At the WC level, a film, in (001) orientation, of CaZnSn (thickness ≈ 8 Å, indices referred to the ordered cell) shows a workfunction of 2.77 eV.
At the r2SCAN meta-GGA level, In substituting for Ir in IrCo3Ag3Cu [P-4m2] (1 in 4) (remark: doubtful: it includes the strain energy of another functional's geometry) shows an energy of substitution of -1.01 eV.
According to HSE06 hybrid DFT, neutral K on the Cs site in orthorhombic CsK2CdF5 [Immm, No. 71] (36-atom simulation cell, with respect to the elemental phases) (remark: doubtful: it includes the strain energy of another functional's geometry) has a formation energy of 0.16 eV.
According to PET-OMat-S (machine-learned potential), tetragonal CrFe2Rh [I4/mmm, No. 139] has a volume of 12.6 Å^3/atom.
At the DFT (PBEsol) level, a (001)-oriented tetragonal V4Al5 surface [I4/mmm, No. 139] (thickness t = 7.1 Å) shows a N(E) within ~0.2 eV of E_F of 0.803 states/eV per atom.
According to MACE-MPA-0 (machine-learned potential), the (110) surface of CrZn4 [I4/m] (8.4 Å film) has an E_surf of 0.91 J m-2.
According to rVV10, a sheet of TaMoS3Te [P2/m] (1 layer) (remark: doubtful) has a workfunction of 4.98 eV.
At the r2SCAN+SOC level, a (11-20)-oriented hexagonal TiZnGa surface [P-6m2, No. 187] (thickness t = 4.2 Å) shows a N(E) within ~0.2 eV of E_F of 1.179 states/eV per atom.